Simulation summary

Compound	Symmetry	Case	Method	Remark	Result
HfGeO₄	#166	-	SCAN	-	electron effective mass m* 0.68 m0
Hg3STe2	P3m1	-0.75% uniaxial strain along [0001]	LDA	-	strain energy 0.338 meV per atom; applied uniaxial stress (σ > 0 for tension) -0.446 GPa
ordered HgS₀.₅Se₀.₅	#115	-	PBEsol	-	minimum optical phonon frequency ω_min at the Γ point (imaginary modes negative) 19.04 cm^-1
GaAlNP	#160	external pressure of 10 GPa	PBEsol	without LO-TO splitting	highest optical phonon frequency at Γ 579 cm^-1